Computed values

compound	space group	theory	result
BaGaH5	Pmn21	hybrid DFT (HSE06)	calculated least direct gap 4.52 eV
RhGe3AsP2	Cm	hybrid DFT (HSE06)	calculated least direct gap 1.24 eV
KAuTe	Pmma	DFT (r2SCAN)	calculated least direct gap 1.73 eV
cesium sodium aluminum fluoride Cs2NaAlF6	Fm-3m, cubic	PBE0	calculated least direct gap 9.87 eV; density 4.40 g/cm³
TlBi2O4Br	Amm2	r²SCANh	calculated least direct gap 3.32 eV; density 8.70 g/cm³; energy above competing phases 35 meV/atom
cesium tantalum chloride CsTaCl6	C2/c, monoclinic	HSEsol	calculated least direct gap 4.08 eV; calculated band gap with spin-orbit coupling 3.99 eV; density 3.69 g/cm³; energy above competing phases -79 meV/atom
Cs2ThBi2	Ibam	hybrid DFT (HSE06)	calculated least direct gap 1.13 eV
Cs2MgMnF6	P4/mmm	hybrid DFT (HSE06)	calculated least direct gap 6.67 eV; density 4.87 g/cm³